Calculated properties

| Crystal | Space group | Case | Theory | γ_surf [J/m²] |
|---|---|---|---|---|
| monoclinic GeN2OSi(010) | Cm, monoclinic | d_slab = 6.0 Å | DFT-PBE | 1.75 |
| B20 ReSi(001) | - | d_slab = 7.1 Å | PET-OMAD-S (machine-learned potential) | 2.57 |
| monoclinic AlCo2Cu(001) | C2/c, monoclinic | d_slab = 6.2 Å | MACE-MPA-0 (machine-learned potential) | 1.53 |
| trigonal Al6As5P(10-10) | P31m, trigonal | d_slab = 12.1 Å | PET-MAD-S 1.6 (machine-learned potential) | 0.78 |